First-principles data

amorphous InGaZnO4 of low density (5.53 g/cm³), In atom (neighbours O at 2.08, 2.11, 2.17, 2.17, 2.29 and 2.59 Å; nearest metal In at 3.18 Å; 5.01 Å from the defect) at an O vacancy (charge +1; the missing O was bonded to 4 In; nearest metals In at 2.2 Å, In at 2.3 Å, In at 2.5 Å, In at 2.5 Å and Ga at 3.5 Å)
functional: LAK on r2SCAN geometries
remark: a learned potential made the glass; this form is never the stable one in HSE06
s-channel spin population in the atom's projector augmented-wave sphere: 0.003 electrons
α minus β p-electron population in the atom's PAW sphere: 0.001 electrons
d contribution to the atomic spin moment inside the PAW sphere: 0.001 electrons